compound & space group & system & method & remark & result \\
\hline
PtAlIn & No. 129 & uniaxial [100] strain of +2.25% & rev-vdW-DF2 & - & density of states within about 0.2 eV of the Fermi level 0.397 states/eV per atom; uniaxial stress, positive in tension 2.065 GPa \\
ZrMnZn3Hg & No. 160 & uniaxial [0001] strain of +2.4%, laterally clamped & HSE & - & density of states within about 0.2 eV of the Fermi level 0.624 states/eV per atom; spin polarisation near the Fermi level -29.01 %; largest spin moment on one atom 4.180 μB \\
Mn2Fe3Ni2 & No. 107 & -2% (110) biaxial strain & GGA-PBEsol & doubtful: the average over energy may be far from the value at the Fermi level itself, and can even change the other way & density of states within about 0.2 eV of the Fermi level 1.142 states/eV per atom \\
TiTa4 & Fmmm & - & r²SCAN & - & density of states within about 0.2 eV of the Fermi level 1.471 states/eV per atom \\
TiGaBr6 & No. 148 & - & GGA-PBEsol & - & density of states within about 0.2 eV of the Fermi level 0.308 states/eV per atom; shear modulus (Hill average) 19.96 GPa; Young's modulus (Hill average) 47.71 GPa; elastic constant C11 45.92 GPa; elastic constant C12 7.79 GPa; elastic constant C13 17.89 GPa \\
TiAu4 & No. 87 & - & MS1 & - & density of states within about 0.2 eV of the Fermi level 0.570 states/eV per atom \\
CdGe2 & No. 166 & keeping the MgGe2 lattice & r²SCAN-L & - & density of states within about 0.2 eV of the Fermi level 0.287 states/eV per atom; mean Fermi velocity 9.898 10⁵ m/s \\
Ba3Ga2Ge2 & Immm & +2.4% biaxial strain in the (001) plane & r²SCAN & - & density of states within about 0.2 eV of the Fermi level 0.303 states/eV per atom; energy relative to the unstrained cell 8.091 meV/atom; mean in-plane stress, positive in tension 1.774 GPa \\
dipalladium silicide & No. 194 & - & AM05 & - & density of states within about 0.2 eV of the Fermi level 0.451 states/eV per atom \\
Rh5Au & No. 123 & keeping the Rh5Ni lattice & GGA-PBEsol & - & density of states within about 0.2 eV of the Fermi level 1.184 states/eV per atom \\
VNbWRu3 & No. 99 & +0.8% (001) biaxial strain & r²SCAN & - & density of states within about 0.2 eV of the Fermi level 0.860 states/eV per atom; energy relative to the unstrained cell 1.779 meV/atom; mean in-plane stress, positive in tension 2.601 GPa \\
CrPd3 & No. 139 & biaxially strained by -2.4% in the (001) plane, cell otherwise fixed & PBEsol+SOC & - & density of states within about 0.2 eV of the Fermi level 1.180 states/eV per atom; largest spin moment on one atom 2.520 μB; largest orbital moment on one atom, in size 0.028 μB \\
HfCuGe & P63/mmc & - & r²SCAN & - & density of states within about 0.2 eV of the Fermi level 0.325 states/eV per atom \\
WNb2S4Se2 & P3m1 & - & LAK & - & density of states within about 0.2 eV of the Fermi level 0.667 states/eV per atom \\
ZrMo7 & No. 123 & - & GGA-PBEsol & - & density of states within about 0.2 eV of the Fermi level 0.516 states/eV per atom \\
W2MnPtNi2 & No. 99 & - & r²SCAN+SOC & not the ground state & density of states within about 0.2 eV of the Fermi level 0.580 states/eV per atom; largest spin moment on one atom 3.712 μB; largest orbital moment on one atom, in size 0.018 μB \\